## wurtzite GaN (space group P63mc, #186), fluorine in an interstitial position next to an arsenic-for-nitrogen substitution, charge 0, spin 1/2, about Cs symmetry, nucleus: Ga with 3 N at 1.90 to 1.92 Å and 1 As at 2.31 Å, 2.31 Å from the atom with the most spin
DD-PBE0 on HSE06 geometries results
remark: this charge is never the stable one; the isotropic part lacks core polarization
gallium-69 contact hyperfine constant: 78.8 MHz
⁶⁹Ga anisotropic hyperfine parameter b (A∥ = a + 2b): 54.7 MHz

## β-Ga2O3 (space group C2/m), Sr on Ga's site, charge +1, spin 1, on the Ga site with 6 O at a mean 2.00 Å, about Cs symmetry, nucleus: Ga with 4 O at 1.82 to 1.87 Å, 2.9 Å from the atom with the most spin, mean of 2 alike
PBEsol on HSE06 geometries results
remark: a lower, rearranged state exists; the isotropic part lacks core polarization
gallium-69 contact hyperfine constant: -19.0 MHz
⁶⁹Ga anisotropic hyperfine parameter b (A∥ = a + 2b): -0.32 MHz

## ZB AsGa, hydrogen in an interstitial position next to a silicon-for-gallium substitution, charge +1, spin 1/2, about C3v symmetry, nucleus: Ga with 4 As at 2.43 to 2.45 Å, 2.43 Å from the atom with the most spin, mean of 3 alike
hybrid DFT (HSE06) results
remark: this charge is never the stable one; the isotropic part lacks core polarization
gallium-69 contact hyperfine constant: -41.1 MHz
⁶⁹Ga anisotropic hyperfine parameter b (A∥ = a + 2b): -1.40 MHz